A C_Si-V_Si pair in diamond cubic silicon (Fd-3m) (in its lowest form at each charge) was studied in r2SCAN, where its relaxation volume (charge -1, Fermi level at the valence band top) equals -31.4 Å³, its relaxation volume (charge -1, Fermi level at the conduction band bottom) equals -28.6 Å³, its slope of the formation energy with tensile biaxial strain in the (001) plane (charge -1, Fermi level at the valence band top, minimum over orientations) equals 193 meV/%, its slope of the formation energy with tensile biaxial strain in the (001) plane (charge -1, Fermi level at the valence band top, maximum over orientations) equals 336 meV/%, its slope of the formation energy with tensile strain under uniaxial stress along [110] (charge -1, Fermi level at the valence band top, minimum over orientations) equals 24 meV/% and its slope of the formation energy with tensile strain under uniaxial stress along [110] (charge -1, Fermi level at the valence band top, maximum over orientations) equals 291 meV/%.

Within DD-r²SCAN, a vacancy of O next to a vacancy of Zr in monoclinic ZrO2 (P21/c) (in its lowest form at each charge) (remark: not checked against measurements) is found to have a relaxation volume (charge -2, Fermi level at the valence band top) of 4.9 Å³, a relaxation volume (charge -2, Fermi level at the conduction band bottom) of 4.3 Å³, a slope of the formation energy with tensile biaxial strain in the (001) plane (charge -2, Fermi level at the valence band top) of -129 meV/% and a slope of the formation energy with tensile strain under uniaxial stress along [100] (charge -2, Fermi level at the valence band top) of -96 meV/%.

A Zr_Mo-V_Mo pair in bcc molybdenum (in the lowest form on its migration path) was studied in r2SCAN (remark: the same calculation in PBEsol missed its lab check), where its relaxation volume equals -0.4 Å³.

Within r2SCAN, chlorine trapped by the silicon vacancy in ruthenium monosilicide (Pm-3m) (Cl next to 8 Ru and 6 Si) (remark: rough, from a coarse k-mesh) is found to have a relaxation volume of 7.2 Å³.

Within r2SCAN, a Ta_Si center in zinc-blende Si₀.₅Ge₀.₅ (F-43m) (an ordered alloy, in its lowest form at each charge) (remark: not checked against measurements) is found to have a relaxation volume (charge +1, Fermi level at the valence band top) of -2.1 Å³, a relaxation volume (charge +1, Fermi level at the conduction band bottom) of -4.9 Å³, a slope of the formation energy with tensile biaxial strain in the (001) plane (charge +1, Fermi level at the valence band top, minimum over orientations) of -31 meV/%, a slope of the formation energy with tensile biaxial strain in the (001) plane (charge +1, Fermi level at the valence band top, maximum over orientations) of 105 meV/%, a slope of the formation energy with tensile strain under uniaxial stress along [110] (charge +1, Fermi level at the valence band top, minimum over orientations) of -66 meV/% and a slope of the formation energy with tensile strain under uniaxial stress along [110] (charge +1, Fermi level at the valence band top, maximum over orientations) of 89 meV/%.

Within r2SCAN, Sn on In's site in bixbyite In2O3 (Ia-3) (in its lowest form at each charge) (remark: not checked against measurements) is found to have a relaxation volume (charge +1, Fermi level at the valence band top) of -1.7 Å³, a relaxation volume (charge +1, Fermi level at the conduction band bottom) of 3.7 Å³, a slope of the formation energy with tensile biaxial strain in the (001) plane (charge +1, Fermi level at the valence band top) of 18 meV/%, a slope of the formation energy with tensile strain under uniaxial stress along [110] (charge +1, Fermi level at the valence band top, minimum over orientations) of -2 meV/% and a slope of the formation energy with tensile strain under uniaxial stress along [110] (charge +1, Fermi level at the valence band top, maximum over orientations) of 14 meV/%.

A Sᵢ center in niobium (Im-3m) was studied in r2SCAN, where its relaxation volume (216-site supercell) equals 19.7 Å³, its distance from the defect atom to the nearest Nb atom equals 2.27 Å and its Bader charge of the S defect atom equals -1.60 e.

Within r2SCAN, a Sn_Ga-Oᵢ pair in beta-gallium oxide (C2/m) (in its lowest form at each charge) (remark: not checked against measurements) is found to have a relaxation volume (charge -1, Fermi level at the valence band top) of 12.9 Å³, a relaxation volume (charge -1, Fermi level at the conduction band bottom) of 5.7 Å³, a slope of the formation energy with tensile biaxial strain in the (001) plane (charge -1, Fermi level at the valence band top) of -172 meV/% and a slope of the formation energy with tensile strain under uniaxial stress along [100] (charge -1, Fermi level at the valence band top) of 60 meV/%.

Within HSE06, an Al_C-B_C pair in diamond (carbon) (in its lowest form at each charge) is found to have a relaxation volume (charge -1, Fermi level at the valence band top) of 11.4 Å³, a relaxation volume (charge -1, Fermi level at the conduction band bottom) of 10.5 Å³, a slope of the formation energy with tensile biaxial strain in the (001) plane (charge -1, Fermi level at the valence band top) of -589 meV/%, a slope of the formation energy with tensile strain under uniaxial stress along [110] (charge -1, Fermi level at the valence band top, minimum over orientations) of -333 meV/% and a slope of the formation energy with tensile strain under uniaxial stress along [110] (charge -1, Fermi level at the valence band top, maximum over orientations) of -250 meV/%.

Within r2SCAN, a Pd_Al center in AlPd (P2₁3) is found to have a relaxation volume (128-site supercell) of 3.2 Å³ and a Bader charge of the antisite Pd atom of -0.50 e.

Within HSE06, a Nᵢ center in quartz (silica) (P3₂21) (in its lowest form at each charge) (remark: not checked against measurements) is found to have a relaxation volume (charge 0) of 10.9 Å³.

A F_O-V_O pair in tetragonal germanium dioxide (in the lowest form on its migration path) was studied in PBEsol (remark: a rival form or path lies close; not checked against measurements), where its relaxation volume (charge +1, Fermi level at the valence band top) equals -1.0 Å³ and its relaxation volume (charge +1, Fermi level at the conduction band bottom) equals 7.2 Å³.